Simulation summary

According to r2SCAN, monoclinic Ag1 Cu5 [P2/m, #10] has a frequency of the lowest Γ-point optical mode (negative values denote imaginary frequencies) of 69.02 1/cm.
According to r2SCAN+D3(BJ), monoclinic C8H5NiS5 [P2_1, #4] (at 6 GPa) (remark: without LO-TO splitting) has a highest Γ-point phonon frequency of 3306 1/cm.